First-principles data

Formula; Symmetry; Case; Functional; Remark; E_vac − E_CBM [eV]; expt.
Ga3InS4; -; 2D sheet; HSE06@PBE; doubtful; 3.72; -
Cd2PI; No. 156; (11-20) surface plane, 4.3 Å film; r²SCAN; -; 3.28; -
Pb3MgI8; No. 10; 2D sheet, 2 layers; HSE06@PBE; -; 3.35; -
SiO2; C2221; (110) surface, 13.1 Å film; LDA; -; 5.12; SiO2 (amorphous): electron affinity 0.9 eV (300 K, approximate)
lithium calcium aluminum fluoride; No. 149; (11-20) surface plane, 5.0 Å film; PBE+D3; -; 2.23; -
Si3C; No. 156; (11-20) surface plane, 3.4 Å film; GGA-PBEsol; -; 4.49; -
3R-MoSSe; -; 2D sheet, 2 layers; rVV10; doubtful; 3.92; -
Ga5As4Sb; No. 8; (010) surface plane, 6.2 Å film; GGA-PBE; -; 4.62; -
CdSnO3; Pnma; (001) surface, 11.1 Å film; GGA-PBE; -; 5.99; -
Sn2MgO3; No. 11; (010) surface plane, 6.0 Å film; PBE0@PBE; -; 2.48; -
zinc-blende SiGe; F-43m; (110) surface, 5.9 Å film, hydrogen-capped; GGA-PBEsol; -; 3.23; -
PdSeS; Pca21; (010) surface, 11.7 Å film; GGA-PBEsol; -; 4.42; -